Crystal, Symmetry, Theory, Remark, E_form [eV atom⁻¹]
trigonal Sr2SeI2, P-3m1, r²SCAN+D3(BJ), -, -2.27
Ga2Al5Bi7, R3m, PET-OMat-S (machine-learned potential), -, 0.09
Zn4SeSTe2, Ama2, GGA-PBEsol, -, -0.54
LiTaO2, P63/mmc, RPA@r²SCAN, doubtful: it includes the strain energy of another functional's geometry, -2.58
hexagonal MgAg5, P-62m, SCAN, doubtful: it includes the strain energy of another functional's geometry, -0.10
tetragonal LaCo2Ge2, I4/mmm, HSE, doubtful: it includes the strain energy of another functional's geometry, -0.42
tetragonal copper(II) hexafluorozirconate (CuZrF6), I4/m, OFR2, doubtful: it includes the strain energy of another functional's geometry, -2.86
rhombohedral CdInAsS, R3m, PET-MAD-S 1.6 (machine-learned potential), -, -0.58